[PBEsol on r2SCAN geometries] hexagonal MoC [P-6m2, #187], dissolved Ta, rich limits from the elemental reference phases or the onset of spontaneous vacancy formation, neglecting secondary compound phases (remark: not checked against measurements; this route is in doubt): activation energy for interstitial diffusion at equilibrium under Mo-rich conditions, referenced to the most stable site = 12.76 eV, activation energy for interstitial diffusion at equilibrium under C-rich conditions, referenced to the most stable site = 13.21 eV
[r2SCAN on r2SCAN+rVV10 geometries] clean TiN(100) surface, N atom (in C6H18N3Zr; bonded to 2 C and Zr, and to Ti of the surface; one of 2 alike) of the adsorbed product of the step Zr(NMe2)4 → Zr(NMe2)3* + NMe2*, adsorbate coverage of 0.86 per nm² (remark: the program warned about the relaxation's electronic state; the product may have lower forms; the hole is probably overscreened in this small cell): final-state partial charge on N from Bader analysis, including the charge of the core hole = -1.23 e, ΔN_Bader of the adsorbate (core-hole state minus ground state, overestimates charge transfer) = 0.67